Sr2AuTl (Fm-3m)
functional: r2SCAN
D_calc: 7.86 g/cm³
energy relative to competing phases: 98 meV per atom
E_coh per atom: 2.85 eV per atom
N(EF): 0.65 per eV per atom

LiAl₂O₄ (Fd3̄m, No. 227)
functional: r2SCAN
K0: 142 GPa

SrCaS₂ (I4₁/amd, No. 141)
functional: r2SCAN
volume: 25.4 Å³/atom

Ca₄O₃ (Pmm2, No. 25)
functional: r2SCAN
remark: the magnetic order is undecided
total magnetic moment per atom: 0.05 μ_B/atom

LiRuGe (Cmcm)
functional: anisotropic Eliashberg theory in r2SCAN
anisotropic Eliashberg Tc (r2SCAN): 0.0 K

Rh₂Al₂Bi (P3̄m1, No. 164)
functional: r2SCAN+rVV10
volume: 17.6 Å³/atom

GeIrO₃ (Pm, No. 6)
functional: r2SCAN
formation energy per atom: -1.27 eV per atom

copper(II) oxide (R3̄c, No. 167)
functional: r2SCAN+U
total magnetic moment per atom: 0.00 μ_B/atom

TiBN₂ (Pmc2₁, No. 26)
functional: r2SCAN
largest local moment: 0.45 Bohr magnetons
magnetization: 0.00 T
Fermi-level spin polarization magnitude: 0.00 %
energy gain of the FM state over the most stable alternative spin configuration: -16 meV per magnetic atom

Nb₅B₃ (P1̄, No. 2)
functional: r2SCAN
volume: 13.1 Å³/atom

CoTi₂WN₅ (Cmme, No. 67)
functional: r2SCAN
remark: the magnetic order is undecided
total magnetic moment per atom: 0.23 μ_B/atom

BiSnGeO₅ (I4₁, No. 80)
functional: r2SCAN+rVV10
total magnetic moment per atom: 0.00 μ_B/atom

TiV₅Ga₂ (P4̄m2, No. 115)
functional: PBEsol
K0: 172 GPa

beta-Ti₂Se
functional: r2SCAN
formation energy per atom: -0.92 eV per atom

Na₂Li₂AgCl₅ (Immm, No. 71)
functional: HSE06
calculated smallest direct gap: 4.88 eV

SrMoO₂ (P4/mmm, No. 123)
functional: r2SCAN+U
volume: 14.8 Å³/atom

LBO (LBO)
functional: GW (G0W0@r2SCAN)
calculated E_gap: 10.01 eV
experiment: band gap 7.78 eV (298 K, direct)

YVNi (P4/nmm, No. 129)
functional: r2SCAN
volume: 18.5 Å³/atom

MnFe2O4 (P4122)
functional: r2SCAN+U
total magnetic moment per atom: 0.71 μ_B/atom
experiment: MnFe2O4 (spinel, Fd-3m): saturation moment per atom 0.714 μB (0 K)

Hf4NiB (C2/m)
functional: r2SCAN
volume: 17.2 Å³/atom

FeTiAsSe₂ (P6₃/mmc, No. 194)
functional: r2SCAN+rVV10
volume: 19.5 Å³/atom

Be₂PdI₆ (C2/m, No. 12)
functional: optB86b-vdW
calculated E_gap: 0.98 eV

MgBe8C3N2 (P-3m1)
functional: the RPA on formation and cohesion (on r2SCAN's orbitals)
compound formation energy from RPA total energies: -0.66 eV per atom
RPA cohesive energy: 4.79 eV per atom

MgIr2Zn5 (Amm2)
functional: r2SCAN
formation energy per atom: -0.25 eV per atom

Sc₁₆NiGa₆Al₉ (Fm3̄m, No. 225)
functional: r2SCAN
D_calc: 3.98 g/cm³
energy relative to competing phases: 81 meV per atom
E_coh per atom: 4.22 eV per atom
N(EF): 0.38 per eV per atom

LiFe(SO4)F (C2/c), element: Li
functional: PBEsol+U+V (each end's U and V by linear response)
average voltage for full Li extraction (PBEsol+U+V): 4.21 V

MgSc₂NbO₅N (P1, No. 1)
functional: r2SCAN
formation energy per atom: -3.06 eV per atom

GdFe5Al4 (Pmmm)
functional: r2SCAN
formation energy per atom: -0.07 eV per atom

TiTaN3 (Ibca)
functional: r2SCAN
formation energy per atom: -1.43 eV per atom

Cu₅FeO₄ (C2, No. 5)
functional: HSE06
calculated E_gap: 1.95 eV

Ba₃IrO₅ (Pnnm, No. 58)
functional: r2SCAN+rVV10
largest local moment: 0.44 Bohr magnetons
magnetization: 0.08 T
Fermi-level spin polarization magnitude: 63 %
energy gain of the FM state over the most stable alternative spin configuration: 4 meV per magnetic atom

Co13Pt3 (Pmm2)
functional: r2SCAN
formation energy per atom: -0.06 eV per atom